| Formula | System | Theory | Remark | Quadrupole coupling eQVzz/h of ⁷³Ge [MHz] | Net spin on the atom (in its Voronoi cell) [electrons] |
|---|---|---|---|---|---|
| rutile germanium(IV) oxide | substitutional yttrium on the germanium site, charge +1, spin 1, about C2v symmetry, nucleus: Ge with 6 O at 1.83 to 1.98 Å, 1.98 Å from the atom with the most spin, mean of 2 alike | PBEsol on HSE06 geometries | not a gapped ground state in this method | 14.6 | -0.006 |